Simulation summary

CoNiGeSi (space group P21) was studied in PW91 (remark: doubtful: it includes the strain energy of another functional's geometry), where its formation energy per atom equals -0.30 eV per atom.

ordered Mg3Sb0.5P0.5As (space group Fmm2) was studied in DFT-PBE (remark: doubtful: it includes the strain energy of another functional's geometry), where its formation energy per atom equals -0.52 eV per atom.

Sr3CdFe2O6 (space group C2/m) was studied in revPBE (remark: doubtful: it includes the strain energy of another functional's geometry), where its formation energy per atom equals -1.75 eV per atom.

Within DFT-r2SCAN, Ag2Cr3Se5STe (space group P31m) (remark: doubtful: it includes the strain energy of another functional's geometry) is found to have a formation energy per atom of -0.26 eV per atom.